[r2SCAN meta-GGA] α-UCdO4, substitutional thallium impurity at the cadmium site (Tl(Cd)), on 1 of 4 sublattice sites: total magnetic moment per cell = 1 μB, largest atomic spin magnetic moment = 0.365 μB
[r2SCAN meta-GGA] KTlI2 [R-3m], substitutional lead impurity at the thallium site (Pb(Tl)), on 1 of 7 sublattice sites: total magnetic moment per cell = 1 μB, largest atomic spin magnetic moment = 0.501 μB
[DFT-LDA] ordered MoSe0.75Te1.25 [Pm], substitutional aluminum impurity at the molybdenum site (Al(Mo)) (site 4 of 4), 25% Al substitution (remark: doubtful): total magnetic moment per cell = 0.255 μB, largest atomic spin magnetic moment = 0.126 μB
[r2SCAN meta-GGA] CdCoC2O6 [R-3], substitutional nitrogen impurity at the oxygen site (N(O)), on 1 of 24 sublattice sites: total magnetic moment per cell = 13 μB, largest atomic spin magnetic moment = 2.800 μB
[r2SCAN meta-GGA] rock-salt RbBr [Fm-3m], O substituting for Br, 1 in 16: total magnetic moment per cell = 0.999 μB, largest atomic spin magnetic moment = 0.789 μB
[r2SCAN meta-GGA] monoclinic ZrO2 [P21/c], substitutional gold impurity at the zirconium site (Au(Zr)), on 1 of 8 sublattice sites: total magnetic moment per cell = 1 μB, largest atomic spin magnetic moment = 0.353 μB
[DFT-LDA] BaP2O4H4 [Ccce], neutral hydrogen vacancy defect (Vac(H)), calculated in a cell of 44 atoms: total magnetic moment per cell = 1 μB, largest atomic spin magnetic moment = 0.225 μB
[mBEEF] ordered Hf0.75Zr0.25S1.25Se0.75 [P3m1], neutral sulfur vacancy defect (Vac(S)) (site 5 of 5), calculated in a cell of 36 atoms: total magnetic moment per cell = 1.903 μB, largest atomic spin magnetic moment = 0.409 μB